[r2SCAN] normal O site near the interface of an amorphous HfO2 film on amorphous InGa3Zn2O8, 1.4 Å into the amorphous InGa3Zn2O8 from interface 1, total charge +1, reaction: O-H → H on another O, sought towards the channel's middle (remark: one path at one site in one model; an end point may not be fully relaxed; the products have a lower arrangement; only H's modes are counted; not checked against measurements): ΔE_ZPE‡ (forward, H) = -0.132 eV, zero-point energy of the transition state minus that of the reactant state, with deuterium = -0.093 eV, zero-point energy correction to the reverse barrier for hydrogen = -0.140 eV, change in reverse barrier height due to zero-point energy, D case = -0.099 eV, reaction ZPE change, products minus reactants, with ¹H = 0.009 eV, ΔZPE of reaction for D = 0.006 eV